L12 TaRh₃ by revTPSS → formation energy from the elements -0.62 eV/atom
SrSn₂O₃ (Pnma, no. 62) by r2SCAN → formation energy from the elements -1.90 eV/atom
Sc₃Ni₂In₃ (P6̄2m, no. 189) by r2SCAN → formation energy from the elements -0.54 eV/atom
Pd₂MnSn (Fm3̄m, no. 225) by r2SCAN → formation energy from the elements -0.53 eV/atom
Mg₃MnO₄ (R3̄m, no. 166) by r2SCAN+U → formation energy from the elements -2.77 eV/atom
TlAlF4 (P4/mmm) by r2SCAN+rVV10 → formation energy from the elements -3.30 eV/atom
Pt₂Ge (I4/mmm, no. 139) by r2SCAN → formation energy from the elements -0.43 eV/atom
SrLa2O4 (Fd-3m) by HSE06 → formation energy from the elements -3.25 eV/atom
ordered Mg₀.₇₅Hg₀.₂₅Te (P4̄3m, no. 215) by r2SCAN → formation energy from the elements -0.84 eV/atom
double perovskite Ca₂AlTaO₆ by r2SCANh → formation energy from the elements -3.38 eV/atom
Li₂PbSiS₄ (I4̄2m, no. 121) by r2SCAN → formation energy from the elements -1.09 eV/atom
La₅CuBi₃ (P6₃/mcm, no. 193) by r2SCAN → formation energy from the elements -0.89 eV/atom
Mg₃Al₂N₄ (C2/c, no. 15) by r2SCAN → formation energy from the elements -1.14 eV/atom
MgB (R-3m) by r2SCAN → formation energy from the elements -0.14 eV/atom
ScMgIn (P6₃/mmc, no. 194) by r2SCAN → formation energy from the elements -0.39 eV/atom
Si₂Se (Cmcm, no. 63) by r2SCAN+rVV10 → formation energy from the elements -0.20 eV/atom
TaMoN (P4/nmm, no. 129) by PBEsol → formation energy from the elements -0.90 eV/atom
LiTaO₂ (P6₃/mmc, no. 194) by r2SCAN+rVV10 → formation energy from the elements -2.63 eV/atom
Zn₂Sn₂As₃N (C2, no. 5) by r2SCAN → formation energy from the elements -0.13 eV/atom
L12 MgAg₃ by r2SCAN → formation energy from the elements -0.13 eV/atom
NbVCo (Cmcm, no. 63) by r2SCAN → formation energy from the elements -0.11 eV/atom
BiIn3S6 (Pnma) by r2SCAN+rVV10 → formation energy from the elements -0.63 eV/atom
tavorite-type V(PO₄)F by r2SCAN+U → formation energy from the elements -2.58 eV/atom
CuGa₂AsSe₂ (I4̄m2, no. 119) by r2SCAN+rVV10 → formation energy from the elements -0.51 eV/atom